Calculations on an Al atom occupying a Sn lattice site in 2H-tin(IV) sulfide [P-3m1, No. 164] (under -1.6% of biaxial strain in the (0001) plane, 1 in 18) with PBE+D3(BJ) yield a substitution energy E_sub of -0.40 eV.
Calculations on a Zn atom occupying an Al lattice site (site 2 of 3) in Mg-Al compound Mg5Al3 [Amm2, No. 38] (1 in 24) with PBE+D3(BJ) (remark: doubtful: it includes the strain energy of another functional's geometry) yield a substitution energy E_sub of -0.13 eV.
With r²SCAN+rVV10, we obtain for a Cl atom occupying an O lattice site (next to 3 Sn) in zirconium tin oxide (ZrSnO4) [P-3m1, No. 164] (1 in 16) (remark: doubtful: it includes the strain energy of another functional's geometry) a substitution energy E_sub of 2.52 eV.
With r2SCAN meta-GGA, we obtain for a Sc atom occupying a Zr lattice site (site 1 of 2) in ordered Hf0.25Zr0.5Ti0.25Si [Pm, No. 6] (1 in 8) (remark: doubtful: it includes the strain energy of another functional's geometry) a substitution energy E_sub of 0.28 eV.
With DFT (PBEsol), we obtain for an Al atom occupying an In lattice site in InSb (indium(III) antimonide) [P3m1, No. 156] (1 in 18) (remark: doubtful) a substitution energy E_sub of -0.02 eV.
Calculations on an In atom occupying a Hg lattice site (site 1 of 2) in ordered Hg0.5Zn0.5S [P3m1, No. 156] (1 in 8) with DFT (PBEsol) yield a substitution energy E_sub of -0.39 eV.
With DFT (PBEsol), we obtain for a Sb atom occupying a Ge lattice site in GeN4Si2 [Cc, No. 9] (1 in 4) (remark: doubtful: it includes the strain energy of another functional's geometry) a substitution energy E_sub of 3.72 eV.
Calculations on an Al atom occupying an In lattice site in BInP2 [R3m, No. 160] (1 in 7) with DFT-LDA (remark: doubtful: it includes the strain energy of another functional's geometry) yield a substitution energy E_sub of -1.46 eV.
Calculations on a Cd atom occupying a Li lattice site (9-fold site) in alpha-trilithium antimonide (1 in 18) with WC yield a substitution energy E_sub of 1.23 eV.
Calculations on C substituting for N in Al3NO3 [R-3m] (1 in 4) with DFT (PBEsol) yield a substitution energy E_sub of 5.12 eV.
Calculations on Sb substituting for Ge (site 2 of 3) in Ge3Si3N8 [Pm] (1 in 6) with DFT (PBEsol) (remark: doubtful) yield a substitution energy E_sub of 4.01 eV.
Calculations on Cd substituting for Au in AuCu3Sn4 [C2/m] (1 in 4) with DFT-LDA (remark: doubtful: it includes the strain energy of another functional's geometry) yield a substitution energy E_sub of 0.88 eV.
With MACE-MPA-0 (machine-learned potential), we obtain for a Bi atom occupying a Pb lattice site in PbTiO3 (lead titanium oxide) [Pm, No. 6] (1 in 6) a substitution energy E_sub of 0.65 eV.
With DFT (PBEsol), we obtain for an Au atom occupying a Mg lattice site in ordered Mg0.25Cd0.75S [R3m, No. 160] (1 in 4) a substitution energy E_sub of 3.99 eV.
With DFT (PBEsol), we obtain for P substituting for C (site 1 of 3) in Ge2Si3C3Sn2 [P3m1] (1 in 9) a substitution energy E_sub of -0.21 eV.
Calculations on a Se atom occupying a S lattice site (site 1 of 4) in ordered W0.25Mo0.75S2 [Pmm2, No. 25] (1 in 16) with MACE-MPA-0+D3(BJ) (machine-learned potential) yield a substitution energy E_sub of 0.53 eV.
Calculations on a Sb atom occupying a P lattice site in 2H-aluminium phosphide (1 in 18) with DFT (PBE) (remark: doubtful: it includes the strain energy of another functional's geometry) yield a substitution energy E_sub of 1.43 eV.
With rev-vdW-DF2, we obtain for W substituting for Mo in MoO3-II [P21/m] (1 in 8) a substitution energy E_sub of -0.50 eV.
With DFT (PBEsol), we obtain for C substituting for N (site 1 of 2) in β-Si3N4 [P63/m] (1 in 16) a substitution energy E_sub of 3.82 eV.
With DFT (PBE), we obtain for Mn substituting for Ti in TiTaC2 [R-3m] (1 in 7) (remark: doubtful: it includes the strain energy of another functional's geometry) a substitution energy E_sub of 2.97 eV.
Calculations on a Zn atom occupying a Co lattice site (site 2 of 2) in cobalt nickel silicide (Co3NiSi8) [Pmmm, No. 47] (1 in 6) with DFT (PBE) (remark: doubtful: it includes the strain energy of another functional's geometry) yield a substitution energy E_sub of 2.67 eV.
Calculations on a Sn atom occupying a Nb lattice site in titanium niobium nitride (Ti2NbN3) [I4/mmm, No. 139] (1 in 5) with DFT (PBEsol) yield a substitution energy E_sub of 5.19 eV.
With PET-OMat-S+D3(BJ) (machine-learned potential), we obtain for Cl substituting for S in In2Ga2SSe3 [P3m1] (1 in 4) a substitution energy E_sub of 0.16 eV.
Calculations on a Sb atom occupying a Mo lattice site in titanium niobium molybdenum nitride (TiNb2MoN4) [P-6m2, No. 187] (1 in 4) with DFT (PBE) yield a substitution energy E_sub of 5.12 eV.
Calculations on Ca substituting for Ba in tetragonal BaO2 [I4/mmm] (1 in 8) with vdW-DF-cx (remark: doubtful: it includes the strain energy of another functional's geometry) yield a substitution energy E_sub of 0.24 eV.
With DFT (PBE), we obtain for a Cl atom occupying an O lattice site (4-fold site) in A-type lanthanum(III) oxide (1 in 18) a substitution energy E_sub of 4.60 eV.
Calculations on a Ga atom occupying a Ru lattice site in strontium ruthenium tin oxide (Sr2RuSnO6) [I4/m, No. 87] (1 in 4) with DFT (PBE) (remark: doubtful: it includes the strain energy of another functional's geometry) yield a substitution energy E_sub of -2.63 eV.
With r²SCAN+rVV10, we obtain for a Ta atom occupying a Mo lattice site in tin molybdenum sulfide (SnMoS4) [P-6m2, No. 187] (1 in 4) (remark: doubtful: it includes the strain energy of another functional's geometry) a substitution energy E_sub of -1.23 eV.
With AM05, we obtain for an Al atom occupying a Si lattice site (site 2 of 4) in ordered Si0.5Ge0.5 [Cm, No. 8] (1 in 16) (remark: doubtful: it includes the strain energy of another functional's geometry) a substitution energy E_sub of 0.65 eV.
With DFT (PBE), we obtain for an Ag atom occupying a Si lattice site (6-fold site) in ordered Sn0.25Si0.75O2 [Immm, No. 71] (1 in 12) a substitution energy E_sub of 9.37 eV.
With r2SCAN meta-GGA, we obtain for a substitutional Co dopant in Mn (manganese metal) [Fm-3m, No. 225] (1 in 27) (remark: doubtful) a substitution energy E_sub of 0.34 eV.
With SevenNet-0 (machine-learned potential), we obtain for an Al atom occupying a Co lattice site in tungsten cobalt silicide (WCoSi4) [P4/mmm, No. 123] (1 in 4) a substitution energy E_sub of 1.85 eV.